Calculated properties

Within r²SCAN+rVV10, P63/mmc Sr(0001) on R-3 Zn2SiO4(12-3-1), fit 2 (remark: this method failed a lab check: work of separation) is found to have a work of separation of 2.29 J/m². the cubic Al (100)/tetragonal Mo₂B (001) interface was studied in r²SCAN+rVV10, where its work of separation equals 4.50 J/m², its shortest distance across equals 2.60 Å and its contact potential equals -0.663 eV. Within r²SCAN+rVV10, the cubic GaSb (100)/tetragonal BaTiO₃ (100) interface is found to have a work of separation of 0.788 J/m², a shortest distance across of 1.98 Å and an interface dipole of 0.479 eV. Within r²SCAN+rVV10, the hexagonal SrAgP (10-10)/cubic GaAs (111)A interface, lattice match 3 is found to have a work of separation of 0.998 J/m², a shortest distance across of 2.37 Å and an interface dipole of -0.957 eV. Within r²SCAN+rVV10, the orthorhombic Ca₃GeO (110)/cubic CaF₂ (111) interface, lattice match 3 is found to have a work of separation of 1.18 J/m², a shortest distance across of 2.17 Å and an interface dipole of 1.51 eV. P21/c Bi2O3(11-1) on C2/m Lu2Si2O7(110) was studied in r²SCAN+rVV10, where its work of separation equals 0.825 J/m², its shortest distance across equals 2.21 Å and its interface dipole equals -1.30 eV. Within r²SCAN+rVV10, the cubic Ni₃Ge (100)/W (100) [Im-3m] interface is found to have a work of separation of 5.87 J/m², a shortest distance across of 2.35 Å and a contact potential of 0.724 eV. Within r²SCAN+rVV10, Pnma MoO3(100) on Pnma YCuS2(100), fit 2 is found to have a work of separation of 0.552 J/m², a shortest distance across of 2.28 Å and an interface dipole of 0.845 eV. Pnma YScO3(001) on F-43m GaAs(110) was studied in r²SCAN+rVV10, where its work of separation equals 1.48 J/m², its shortest distance across equals 1.94 Å and its interface dipole equals -0.954 eV. Im-3m Fe(110) on P42/nmc HfO2(100) was studied in r²SCAN+rVV10 (remark: this method failed a lab check: work of separation), where its work of separation equals 1.61 J/m². the cubic K₂PtCl₆ (110)/cubic BaSnO₃ (110) interface was studied in r²SCAN+rVV10, where its work of separation equals 0.318 J/m², its shortest distance across equals 2.71 Å and its interface dipole equals -0.292 eV. Within r²SCAN+rVV10, F-43m ZnSe(110) on Pca21 Bi2MoO6(100) is found to have a work of separation of 0.689 J/m², a shortest distance across of 1.99 Å and an interface dipole of 0.763 eV. Within r²SCAN+rVV10, the orthorhombic Cu₃PSe₄ (010)/tetragonal CuPN₂ (110) interface is found to have a work of separation of 0.877 J/m², a shortest distance across of 1.94 Å and an interface dipole of -0.529 eV. Within r²SCAN+rVV10, AgMg(110) on LaOBr(001) (matlockite structure) (remark: this method failed a lab check: a work of adhesion's change between two substrates) is found to have a work of separation of 0.250 J/m². Within r²SCAN+rVV10, the hexagonal Tl (0001)/cubic ScS (100) interface is found to have a work of separation of 0.731 J/m², a shortest distance across of 3.14 Å and a contact potential of 0.837 eV. the hexagonal Re (0001)/cubic Au (111) interface was studied in r²SCAN+rVV10, where its work of separation equals 3.24 J/m², its shortest distance across equals 2.70 Å and its contact potential equals -0.298 eV. the hexagonal WC (10-10)/W (100) [Im-3m] interface was studied in r²SCAN+rVV10, where its work of separation equals 5.96 J/m², its shortest distance across equals 2.03 Å and its contact potential equals 1.07 eV. the cubic GaSb (110)/cubic CdS (110) interface was studied in r²SCAN+rVV10, where its work of separation equals 1.21 J/m², its shortest distance across equals 2.35 Å and its interface dipole equals -0.208 eV. Within r²SCAN+rVV10, the tetragonal YSi₂ (001)/W (100) [Pm-3n] interface is found to have a work of separation of 4.06 J/m², a shortest distance across of 2.38 Å and a contact potential of -0.591 eV. Within r²SCAN+rVV10, the monoclinic In₂Si₂O₇ (110)/cubic Si (111) interface is found to have a work of separation of 2.34 J/m², a shortest distance across of 1.69 Å and an interface dipole of -0.412 eV. the cubic PaAs (100)/tetragonal Ga₂AsP (001) [zincblende (100)] interface was studied in r²SCAN+rVV10 (remark: this method failed a lab check: work of separation), where its work of separation equals 1.78 J/m². Within r²SCAN+rVV10, I222 Ag2BaSnSe4(001) on Fm-3m Rb2PbCl6(100) is found to have a work of separation of 0.344 J/m², a shortest distance across of 3.13 Å and an interface dipole of -0.0799 eV. C2/m CuAl(10-1) on P-1 In4Sn3O12(001) was studied in r²SCAN+rVV10 (remark: this method failed a lab check: work of separation), where its work of separation equals 2.73 J/m². Within r²SCAN+rVV10, the orthorhombic Ag₃PS₄ (100)/cubic BAs (110) interface, lattice match 2 is found to have a work of separation of 0.897 J/m², a shortest distance across of 1.92 Å and an interface dipole of -0.00290 eV. Within r²SCAN+rVV10, the cubic DyH₂ (111)/cubic Si (110) interface (remark: this method failed a lab check: work of separation) is found to have a work of separation of 2.07 J/m². Within r²SCAN+rVV10, the hexagonal NbN (10-10)/cubic SiGe (110) interface (remark: this method failed a lab check: work of separation) is found to have a work of separation of 1.26 J/m². P-6m2 WN(10-10) on Fm-3m MgSe(100) was studied in r²SCAN+rVV10 (remark: this method failed a lab check: work of separation), where its work of separation equals 0.403 J/m². Within r²SCAN+rVV10, Fm-3m Pb(100) on Fm-3m SrSe(100) (remark: this method failed a lab check: work of separation) is found to have a work of separation of 0.456 J/m². Within r²SCAN+rVV10, the rhombohedral Bi (01-12)/tetragonal Li₂CN₂ (101) interface (remark: this method failed a lab check: work of separation) is found to have a work of separation of 0.318 J/m². the cubic MgPd (111)/tetragonal SrMoO₄ (001) interface was studied in r²SCAN+rVV10 (remark: this method failed a lab check: work of separation), where its work of separation equals 0.915 J/m². the hexagonal Mg (10-10)/hexagonal Ba₄Ta₂O₉ (0001) interface was studied in r²SCAN+rVV10 (remark: this method failed a lab check: work of separation), where its work of separation equals 0.238 J/m². Within r²SCAN+rVV10, the monoclinic Cu₆Sn₅ (001)/tetragonal HgCdTe₂ (100) [zincblende (110)] interface (remark: this method failed a lab check: work of separation) is found to have a work of separation of 0.811 J/m².